DFT results

* Li2PtO3 (space group No. 12): r2SCAN lowest optical phonon at the zone centre (negative if imaginary) 153.5 cm⁻¹, mean electronic relative permittivity 5.041, long-wavelength refractive index (mean over directions) 2.245